An O atom (neighbours Ga at 1.92 Å (which has 4 O), Zn at 1.96 Å (4 O), Zn at 2.07 Å (4 O), Zn at 2.08 Å (4 O); 2.9 Å from the defect) at an O vacancy (charge +2; the missing O was bonded to 2 In and 2 Zn; nearest metals In at 2.4 Å, Zn at 2.4 Å, In at 2.4 Å, Zn at 2.5 Å and Zn at 3.2 Å) in InGaZnO4 (amorphous, quench rate = 270 K/ps) was studied in r²SCAN (remark: not checked against measurements; a learned potential made the glass; without the cell's charged background, about 0.2 eV higher per unit of positive charge; with the core hole its sign may differ), where its initial-state O 1s binding-energy shift (relative to its element's mean in the defect-free film) equals 0.95 eV and its initial-state O 1s binding-energy shift (relative to the same atom without the defect) equals 0.67 eV.